Relaxed structures from a DFT study of Al(CH3) adsorbed on Al/Cu-terminated η2-CuAl(001) (axes b < c < a)

They can include metastable forms and reference structures, such as a clean host or a free molecule. Learned potentials proposed many of the starting structures, and made any amorphous part.

A slab (Al61CCu55H3), relaxed in rev-vdW-DF2 with the first 80 atoms held:
120
Lattice="11.861 0 0 -5.7262 10.3872 0 0 0 30" pbc="T T F"
Al 3.222 1.439 6
Cu 5.719 1.651 6.026
Al -0.295 3.516 6
Cu 2.202 3.728 6.026
Al 8.048 5.594 6
Cu -1.315 5.806 6.026
Al 4.531 7.671 6
Cu 7.028 7.883 6.026
Al 1.013 9.749 6
Cu 3.511 9.961 6.026
Al 8.217 1.863 6.053
Al 4.699 3.94 6.053
Al 1.182 6.018 6.053
Al -2.335 8.095 6.053
Al 6.008 10.173 6.053
Cu 1.074 1.818 7.314
Cu 9.417 3.895 7.314
Cu 5.9 5.973 7.314
Cu 2.382 8.05 7.314
Cu -1.135 10.128 7.314
Cu 10.333 1.429 7.399
Cu 6.815 3.507 7.399
Cu 3.298 5.584 7.399
Cu -0.219 7.662 7.399
Cu -3.737 9.739 7.399
Al 5.745 1.694 8.638
Al 2.228 3.772 8.638
Al -1.29 5.849 8.638
Al 7.054 7.926 8.638
Al 3.536 10.004 8.638
Al 2.954 0.985 8.86
Al -0.563 3.063 8.86
Al 7.78 5.14 8.86
Al 4.263 7.217 8.86
Al 0.745 9.295 8.86
Al 0.163 0.276 9.083
Al 8.507 2.353 9.083
Al 4.989 4.431 9.083
Al 1.472 6.508 9.083
Al -2.046 8.586 9.083
Cu 7.436 0.541 10.321
Cu 3.919 2.618 10.321
Cu 0.401 4.696 10.321
Cu -3.116 6.773 10.321
Cu 5.227 8.851 10.321
Cu 4.834 0.152 10.406
Cu 1.317 2.229 10.406
Cu -2.201 4.307 10.406
Cu 6.143 6.384 10.406
Cu 2.625 8.462 10.406
Al 9.552 0.107 11.668
Cu 0.189 0.319 11.694
Al 2.686 0.531 11.72
Al 6.035 2.185 11.668
Cu 8.532 2.397 11.694
Al -0.832 2.608 11.72
Al 2.517 4.262 11.668
Cu 5.015 4.474 11.694
Al 7.512 4.686 11.72
Al -1 6.34 11.668
Cu 1.497 6.551 11.694
Al 3.995 6.763 11.72
Al -4.518 8.417 11.668
Cu -2.02 8.629 11.694
Al 0.477 8.841 11.72
Cu 7.404 0.486 12.982
Cu 3.886 2.564 12.982
Cu 0.369 4.641 12.982
Cu -3.148 6.718 12.982
Cu 5.195 8.796 12.982
Cu 4.802 0.097 13.067
Cu 1.284 2.175 13.067
Cu -2.233 4.252 13.067
Cu 6.111 6.33 13.067
Cu 2.593 8.407 13.067
Al 0.214 0.362 14.305
Al 8.557 2.44 14.305
Al 5.04 4.517 14.305
Al 1.523 6.595 14.305
Al -1.995 8.672 14.305
Al 5.784 1.763 14.527
Al 7.095 7.994 14.527
Al 3.577 10.073 14.536
Al 2.268 3.784 14.582
Al -1.298 5.891 14.581
Al 3.005 1.001 14.736
Al 7.77 5.192 14.736
Al -0.54 3.102 14.771
Al 4.288 7.278 14.751
Al 0.786 9.346 14.751
Cu 0.626 5.077 15.977
Cu 3.189 5.48 16.023
Cu -0.258 7.516 16.023
Cu 10.254 1.296 16.091
Cu 6.737 3.36 16.068
Cu -3.828 9.6 16.068
Cu 7.702 0.964 16.179
Cu 4.179 3.064 16.19
Cu -2.852 7.217 16.189
Cu 5.469 9.287 16.179
Al 0.604 1.029 17.117
Al 8.953 3.103 17.118
Al 5.387 5.137 17.113
Al -1.619 9.276 17.113
Cu 3.051 1.142 17.232
Cu 7.87 5.301 17.232
Al 5.523 1.289 17.297
Cu -0.448 3.259 17.309
Cu 4.315 7.346 17.256
Al 6.806 7.537 17.297
Cu 0.832 9.403 17.256
Al 3.253 9.524 17.273
Al 2.074 3.464 17.474
Al -1.485 5.566 17.473
Al 1.755 6.988 17.581
Al 0.628 5.082 19.045
C 0.394 4.689 20.977
H -0.148 3.742 21.118
H 1.373 4.605 21.474
H -0.175 5.492 21.469

A slab (Al61CCu55H3), relaxed in rev-vdW-DF2 with the first 80 atoms held:
120
Lattice="11.861 0 0 -5.7262 10.3872 0 0 0 30" pbc="T T F"
Al 3.222 1.439 6
Cu 5.719 1.651 6.026
Al -0.295 3.516 6
Cu 2.202 3.728 6.026
Al 8.048 5.594 6
Cu -1.315 5.806 6.026
Al 4.531 7.671 6
Cu 7.028 7.883 6.026
Al 1.013 9.749 6
Cu 3.511 9.961 6.026
Al 8.217 1.863 6.053
Al 4.699 3.94 6.053
Al 1.182 6.018 6.053
Al -2.335 8.095 6.053
Al 6.008 10.173 6.053
Cu 1.074 1.818 7.314
Cu 9.417 3.895 7.314
Cu 5.9 5.973 7.314
Cu 2.382 8.05 7.314
Cu -1.135 10.128 7.314
Cu 10.333 1.429 7.399
Cu 6.815 3.507 7.399
Cu 3.298 5.584 7.399
Cu -0.219 7.662 7.399
Cu -3.737 9.739 7.399
Al 5.745 1.694 8.638
Al 2.228 3.772 8.638
Al -1.29 5.849 8.638
Al 7.054 7.926 8.638
Al 3.536 10.004 8.638
Al 2.954 0.985 8.86
Al -0.563 3.063 8.86
Al 7.78 5.14 8.86
Al 4.263 7.217 8.86
Al 0.745 9.295 8.86
Al 0.163 0.276 9.083
Al 8.507 2.353 9.083
Al 4.989 4.431 9.083
Al 1.472 6.508 9.083
Al -2.046 8.586 9.083
Cu 7.436 0.541 10.321
Cu 3.919 2.618 10.321
Cu 0.401 4.696 10.321
Cu -3.116 6.773 10.321
Cu 5.227 8.851 10.321
Cu 4.834 0.152 10.406
Cu 1.317 2.229 10.406
Cu -2.201 4.307 10.406
Cu 6.143 6.384 10.406
Cu 2.625 8.462 10.406
Al 9.552 0.107 11.668
Cu 0.189 0.319 11.694
Al 2.686 0.531 11.72
Al 6.035 2.185 11.668
Cu 8.532 2.397 11.694
Al -0.832 2.608 11.72
Al 2.517 4.262 11.668
Cu 5.015 4.474 11.694
Al 7.512 4.686 11.72
Al -1 6.34 11.668
Cu 1.497 6.551 11.694
Al 3.995 6.763 11.72
Al -4.518 8.417 11.668
Cu -2.02 8.629 11.694
Al 0.477 8.841 11.72
Cu 7.404 0.486 12.982
Cu 3.886 2.564 12.982
Cu 0.369 4.641 12.982
Cu -3.148 6.718 12.982
Cu 5.195 8.796 12.982
Cu 4.802 0.097 13.067
Cu 1.284 2.175 13.067
Cu -2.233 4.252 13.067
Cu 6.111 6.33 13.067
Cu 2.593 8.407 13.067
Al 0.214 0.362 14.305
Al 8.557 2.44 14.305
Al 5.04 4.517 14.305
Al 1.523 6.595 14.305
Al -1.995 8.672 14.305
Al 5.785 1.763 14.527
Al 7.095 7.994 14.527
Al 3.577 10.072 14.536
Al 2.268 3.784 14.581
Al -1.298 5.891 14.581
Al 3.004 1.001 14.736
Al 7.769 5.192 14.736
Al -0.54 3.102 14.771
Al 4.288 7.278 14.751
Al 0.786 9.346 14.751
Cu 0.626 5.077 15.977
Cu 3.189 5.48 16.023
Cu -0.258 7.516 16.023
Cu 10.254 1.296 16.092
Cu 6.737 3.36 16.068
Cu -3.828 9.6 16.068
Cu 7.701 0.964 16.179
Cu 4.18 3.064 16.189
Cu -2.852 7.217 16.189
Cu 5.469 9.287 16.179
Al 0.604 1.029 17.118
Al 8.953 3.103 17.117
Al 5.387 5.137 17.113
Al -1.619 9.275 17.113
Cu 3.052 1.142 17.232
Cu 7.87 5.301 17.232
Al 5.524 1.289 17.297
Cu -0.448 3.258 17.309
Cu 4.315 7.345 17.256
Al 6.806 7.537 17.297
Cu 0.832 9.402 17.256
Al 3.253 9.524 17.273
Al 2.074 3.464 17.472
Al -1.485 5.566 17.474
Al 1.754 6.987 17.581
Al 0.628 5.08 19.044
C 0.401 4.679 20.977
H -0.102 3.711 21.117
H 1.38 4.637 21.478
H -0.203 5.458 21.465

A slab (Al61CCu55H3), relaxed in rev-vdW-DF2 with the first 80 atoms held:
120
Lattice="11.861 0 0 -5.7262 10.3872 0 0 0 30" pbc="T T F"
Al 3.222 1.439 6
Cu 5.719 1.651 6.026
Al -0.295 3.516 6
Cu 2.202 3.728 6.026
Al 8.048 5.594 6
Cu -1.315 5.806 6.026
Al 4.531 7.671 6
Cu 7.028 7.883 6.026
Al 1.013 9.749 6
Cu 3.511 9.961 6.026
Al 8.217 1.863 6.053
Al 4.699 3.94 6.053
Al 1.182 6.018 6.053
Al -2.335 8.095 6.053
Al 6.008 10.173 6.053
Cu 1.074 1.818 7.314
Cu 9.417 3.895 7.314
Cu 5.9 5.973 7.314
Cu 2.382 8.05 7.314
Cu -1.135 10.128 7.314
Cu 10.333 1.429 7.399
Cu 6.815 3.507 7.399
Cu 3.298 5.584 7.399
Cu -0.219 7.662 7.399
Cu -3.737 9.739 7.399
Al 5.745 1.694 8.638
Al 2.228 3.772 8.638
Al -1.29 5.849 8.638
Al 7.054 7.926 8.638
Al 3.536 10.004 8.638
Al 2.954 0.985 8.86
Al -0.563 3.063 8.86
Al 7.78 5.14 8.86
Al 4.263 7.217 8.86
Al 0.745 9.295 8.86
Al 0.163 0.276 9.083
Al 8.507 2.353 9.083
Al 4.989 4.431 9.083
Al 1.472 6.508 9.083
Al -2.046 8.586 9.083
Cu 7.436 0.541 10.321
Cu 3.919 2.618 10.321
Cu 0.401 4.696 10.321
Cu -3.116 6.773 10.321
Cu 5.227 8.851 10.321
Cu 4.834 0.152 10.406
Cu 1.317 2.229 10.406
Cu -2.201 4.307 10.406
Cu 6.143 6.384 10.406
Cu 2.625 8.462 10.406
Al 9.552 0.107 11.668
Cu 0.189 0.319 11.694
Al 2.686 0.531 11.72
Al 6.035 2.185 11.668
Cu 8.532 2.397 11.694
Al -0.832 2.608 11.72
Al 2.517 4.262 11.668
Cu 5.015 4.474 11.694
Al 7.512 4.686 11.72
Al -1 6.34 11.668
Cu 1.497 6.551 11.694
Al 3.995 6.763 11.72
Al -4.518 8.417 11.668
Cu -2.02 8.629 11.694
Al 0.477 8.841 11.72
Cu 7.404 0.486 12.982
Cu 3.886 2.564 12.982
Cu 0.369 4.641 12.982
Cu -3.148 6.718 12.982
Cu 5.195 8.796 12.982
Cu 4.802 0.097 13.067
Cu 1.284 2.175 13.067
Cu -2.233 4.252 13.067
Cu 6.111 6.33 13.067
Cu 2.593 8.407 13.067
Al 0.214 0.362 14.305
Al 8.557 2.44 14.305
Al 5.04 4.517 14.305
Al 1.523 6.595 14.305
Al -1.995 8.672 14.305
Al 5.785 1.757 14.532
Al 2.259 3.849 14.517
Al -1.252 5.92 14.523
Al 3.567 10.082 14.523
Al 7.07 7.915 14.623
Al 7.835 5.16 14.745
Al 4.244 7.265 14.731
Al 0.774 9.344 14.746
Al 2.982 1.057 14.779
Al -0.528 3.112 14.754
Cu -3.825 9.629 16
Cu 10.278 1.278 16.081
Cu 6.717 3.369 16.072
Cu 3.211 5.434 16.069
Cu -0.299 7.522 16.061
Cu 5.47 9.254 16.075
Cu 7.702 0.986 16.169
Cu 4.154 3.037 16.192
Cu 0.651 5.131 16.16
Cu -2.875 7.232 16.202
Al 8.929 3.077 17.102
Al 5.419 5.179 17.124
Al 1.892 7.22 17.126
Al -1.598 9.296 17.124
Cu 7.863 5.306 17.234
Cu 4.342 7.374 17.223
Cu 0.86 9.458 17.243
Cu 3.01 1.111 17.323
Al 5.515 1.309 17.326
Cu -0.484 3.22 17.259
Al 1.954 3.343 17.282
Al -1.517 5.481 17.319
Al 3.341 9.632 17.313
Al 0.449 0.912 17.482
Al 6.82 7.617 17.569
Al -3.861 9.594 18.825
H -2.131 8.508 20.443
C -2.801 9.379 20.499
H -2.197 10.274 20.704
H -3.494 9.22 21.34

A slab (Al61CCu55H3), relaxed in rev-vdW-DF2 with the first 80 atoms held:
120
Lattice="11.861 0 0 -5.7262 10.3872 0 0 0 30" pbc="T T F"
Al 3.222 1.439 6
Cu 5.719 1.651 6.026
Al -0.295 3.516 6
Cu 2.202 3.728 6.026
Al 8.048 5.594 6
Cu -1.315 5.806 6.026
Al 4.531 7.671 6
Cu 7.028 7.883 6.026
Al 1.013 9.749 6
Cu 3.511 9.961 6.026
Al 8.217 1.863 6.053
Al 4.699 3.94 6.053
Al 1.182 6.018 6.053
Al -2.335 8.095 6.053
Al 6.008 10.173 6.053
Cu 1.074 1.818 7.314
Cu 9.417 3.895 7.314
Cu 5.9 5.973 7.314
Cu 2.382 8.05 7.314
Cu -1.135 10.128 7.314
Cu 10.333 1.429 7.399
Cu 6.815 3.507 7.399
Cu 3.298 5.584 7.399
Cu -0.219 7.662 7.399
Cu -3.737 9.739 7.399
Al 5.745 1.694 8.638
Al 2.228 3.772 8.638
Al -1.29 5.849 8.638
Al 7.054 7.926 8.638
Al 3.536 10.004 8.638
Al 2.954 0.985 8.86
Al -0.563 3.063 8.86
Al 7.78 5.14 8.86
Al 4.263 7.217 8.86
Al 0.745 9.295 8.86
Al 0.163 0.276 9.083
Al 8.507 2.353 9.083
Al 4.989 4.431 9.083
Al 1.472 6.508 9.083
Al -2.046 8.586 9.083
Cu 7.436 0.541 10.321
Cu 3.919 2.618 10.321
Cu 0.401 4.696 10.321
Cu -3.116 6.773 10.321
Cu 5.227 8.851 10.321
Cu 4.834 0.152 10.406
Cu 1.317 2.229 10.406
Cu -2.201 4.307 10.406
Cu 6.143 6.384 10.406
Cu 2.625 8.462 10.406
Al 9.552 0.107 11.668
Cu 0.189 0.319 11.694
Al 2.686 0.531 11.72
Al 6.035 2.185 11.668
Cu 8.532 2.397 11.694
Al -0.832 2.608 11.72
Al 2.517 4.262 11.668
Cu 5.015 4.474 11.694
Al 7.512 4.686 11.72
Al -1 6.34 11.668
Cu 1.497 6.551 11.694
Al 3.995 6.763 11.72
Al -4.518 8.417 11.668
Cu -2.02 8.629 11.694
Al 0.477 8.841 11.72
Cu 7.404 0.486 12.982
Cu 3.886 2.564 12.982
Cu 0.369 4.641 12.982
Cu -3.148 6.718 12.982
Cu 5.195 8.796 12.982
Cu 4.802 0.097 13.067
Cu 1.284 2.175 13.067
Cu -2.233 4.252 13.067
Cu 6.111 6.33 13.067
Cu 2.593 8.407 13.067
Al 0.214 0.362 14.305
Al 8.557 2.44 14.305
Al 5.04 4.517 14.305
Al 1.523 6.595 14.305
Al -1.995 8.672 14.305
Al 5.785 1.763 14.527
Al 7.095 7.994 14.527
Al 3.577 10.072 14.536
Al 2.268 3.784 14.581
Al -1.298 5.891 14.581
Al 3.005 1.001 14.736
Al 7.77 5.192 14.736
Al -0.541 3.101 14.77
Al 4.288 7.278 14.752
Al 0.786 9.346 14.752
Cu 0.626 5.077 15.977
Cu 3.189 5.48 16.023
Cu -0.258 7.516 16.023
Cu 10.254 1.296 16.091
Cu 6.737 3.36 16.068
Cu -3.828 9.6 16.068
Cu 7.701 0.963 16.179
Cu 4.179 3.063 16.189
Cu -2.852 7.217 16.189
Cu 5.469 9.287 16.179
Al 0.604 1.029 17.118
Al 8.953 3.102 17.118
Al 5.387 5.137 17.113
Al -1.619 9.275 17.113
Cu 3.052 1.142 17.232
Cu 7.87 5.301 17.232
Al 5.523 1.288 17.297
Cu -0.448 3.258 17.307
Cu 4.314 7.345 17.257
Al 6.805 7.536 17.297
Cu 0.832 9.402 17.256
Al 3.252 9.523 17.273
Al 2.074 3.464 17.474
Al -1.485 5.565 17.472
Al 1.753 6.986 17.584
Al 0.627 5.077 19.046
C 0.382 4.661 20.972
H -0.076 3.669 21.097
H 1.351 4.664 21.494
H -0.27 5.407 21.45

A slab (Al61CCu55H3), relaxed in rev-vdW-DF2 with the first 80 atoms held:
120
Lattice="11.861 0 0 -5.7262 10.3872 0 0 0 30" pbc="T T F"
Al 3.222 1.439 6
Cu 5.719 1.651 6.026
Al -0.295 3.516 6
Cu 2.202 3.728 6.026
Al 8.048 5.594 6
Cu -1.315 5.806 6.026
Al 4.531 7.671 6
Cu 7.028 7.883 6.026
Al 1.013 9.749 6
Cu 3.511 9.961 6.026
Al 8.217 1.863 6.053
Al 4.699 3.94 6.053
Al 1.182 6.018 6.053
Al -2.335 8.095 6.053
Al 6.008 10.173 6.053
Cu 1.074 1.818 7.314
Cu 9.417 3.895 7.314
Cu 5.9 5.973 7.314
Cu 2.382 8.05 7.314
Cu -1.135 10.128 7.314
Cu 10.333 1.429 7.399
Cu 6.815 3.507 7.399
Cu 3.298 5.584 7.399
Cu -0.219 7.662 7.399
Cu -3.737 9.739 7.399
Al 5.745 1.694 8.638
Al 2.228 3.772 8.638
Al -1.29 5.849 8.638
Al 7.054 7.926 8.638
Al 3.536 10.004 8.638
Al 2.954 0.985 8.86
Al -0.563 3.063 8.86
Al 7.78 5.14 8.86
Al 4.263 7.217 8.86
Al 0.745 9.295 8.86
Al 0.163 0.276 9.083
Al 8.507 2.353 9.083
Al 4.989 4.431 9.083
Al 1.472 6.508 9.083
Al -2.046 8.586 9.083
Cu 7.436 0.541 10.321
Cu 3.919 2.618 10.321
Cu 0.401 4.696 10.321
Cu -3.116 6.773 10.321
Cu 5.227 8.851 10.321
Cu 4.834 0.152 10.406
Cu 1.317 2.229 10.406
Cu -2.201 4.307 10.406
Cu 6.143 6.384 10.406
Cu 2.625 8.462 10.406
Al 9.552 0.107 11.668
Cu 0.189 0.319 11.694
Al 2.686 0.531 11.72
Al 6.035 2.185 11.668
Cu 8.532 2.397 11.694
Al -0.832 2.608 11.72
Al 2.517 4.262 11.668
Cu 5.015 4.474 11.694
Al 7.512 4.686 11.72
Al -1 6.34 11.668
Cu 1.497 6.551 11.694
Al 3.995 6.763 11.72
Al -4.518 8.417 11.668
Cu -2.02 8.629 11.694
Al 0.477 8.841 11.72
Cu 7.404 0.486 12.982
Cu 3.886 2.564 12.982
Cu 0.369 4.641 12.982
Cu -3.148 6.718 12.982
Cu 5.195 8.796 12.982
Cu 4.802 0.097 13.067
Cu 1.284 2.175 13.067
Cu -2.233 4.252 13.067
Cu 6.111 6.33 13.067
Cu 2.593 8.407 13.067
Al 0.214 0.362 14.305
Al 8.557 2.44 14.305
Al 5.04 4.517 14.305
Al 1.523 6.595 14.305
Al -1.995 8.672 14.305
Al 2.252 3.854 14.524
Al -1.237 5.895 14.524
Al 7.069 7.995 14.524
Al 3.597 10.065 14.524
Al 5.762 1.723 14.574
Al 2.988 1.049 14.813
Al -0.536 3.105 14.752
Al 7.815 5.199 14.753
Al 4.286 7.262 14.752
Al 0.785 9.356 14.813
Cu 6.75 3.397 16.031
Cu -0.31 7.527 16.033
Cu -3.811 9.594 16.033
Cu 7.689 0.955 16.115
Cu 10.254 1.281 16.091
Cu 4.159 3.04 16.115
Cu 3.206 5.443 16.091
Cu -2.892 7.153 16.101
Cu 0.666 5.141 16.208
Cu 5.489 9.298 16.208
Al 0.636 0.977 17.133
Al 8.933 3.062 17.127
Al 5.403 5.146 17.127
Al 1.857 7.261 17.133
Cu -0.451 3.204 17.249
Cu 4.332 7.384 17.249
Al 2.035 3.356 17.328
Cu 7.867 5.288 17.28
Al -1.515 5.466 17.308
Al 6.827 7.544 17.308
Al -1.793 9.014 17.34
Al 3.266 9.635 17.328
Cu 3.147 1.075 17.378
Al 5.696 1.611 17.443
Cu 0.731 9.507 17.379
Al 4.794 0.08 19.222
C 4.778 0.066 21.193
H 5.805 0.1 21.586
H 4.233 0.941 21.576
H -1.436 9.546 21.576
